tetragonal Cu<sub>3</sub>O<sub>4</sub> (P4/m, No. 83) | r2SCAN+U | volume: 12.5 Å³ per atom